First-principles data

| Formula | Space group | Case | Method | Remark | Result | measured |
|---|---|---|---|---|---|---|
| Nb₂Ta₃C₅ | C2/m | - | PET-OMat-S (machine-learned potential) | without LO-TO splitting | ω_max(Γ) 598 1/cm | - |
| InNiPdSn | P3m1 | - | r2SCAN | doubtful: it includes the strain energy of another functional's geometry | ΔEf 0.01 eV per atom | - |
| Ga₃CaSr₂Si₃H₃ | R3 | - | PBEsol | - | density ρ 4.037 g/cm^3; a-axis lattice constant 7.130 Å; lattice constant c 14.34 Å; ⟨d⟩ from the Si site to its 3 NNs 2.434 Å | - |
| nickel hexathiohypodiphosphate (NiPS₃) | C2/m | +2% biaxial strain in the (001) plane | PBE+D3(BJ) | - | distance from phosphorus to the furthest atom in its first coordination sphere 2.170 Å; out-of-plane strain ε⊥ for the (001) orientation -0.835 % | - |
| VTi₂WS₈ | Cmm2 | - | r2SCAN | - | volume per atom 18.8 Å^3/atom | - |
| VHfS₄ | Pc | - | AM05+U | - | maximum spin magnetic moment on a single atom 1.393 μB | - |
| GeSi3O8 | C2/m | +2% uniaxial strain along [001], other dimensions held | HSE06 | - | calculated direct band gap 5.588 eV | - |
| dolomite MgCaC₂O₆ | R3̄ | -1.2% biaxial strain in the (0001) plane | PBEsol | - | lowest optical-branch frequency at the BZ center (negative for an imaginary mode) 140.8 1/cm; ⟨ε∞⟩ 2.811; mean long-wavelength refractive index 1.677; birefringence Δn (ne − no) -0.183 | unstrained MgCaC2O6 (dolomite, R-3): refractive index 1.62 (single average value for birefringent mineral powder), size of the birefringence 0.179 (at 589 nm) |
| W3MoSi8 | C2/m | at 2 GPa | PBE | - | electronic DOS in a window of about ±0.4 eV centered on the Fermi energy 0.134 states/eV per atom | - |
| SiSn | P6₃mc | at 2 GPa | r2SCAN | - | a-axis lattice constant 4.195 Å; lattice constant c 6.926 Å; density ρ 4.620 g/cm^3; mean nearest-neighbour (NN) spacing 2.575 Å | - |
| VZrN₂ | R3̄m | - | TPSS | - | electronic DOS in a window of about ±0.2 eV centered on the Fermi energy 0.506 states/eV per atom; mean magnitude of the group velocity on the Fermi surface 4.208 10⁵ m/s | - |
| fluorite-type cobalt disilicide | - | - | PBE | - | lowest optical-branch frequency at the BZ center (negative for an imaginary mode) 324.3 1/cm | - |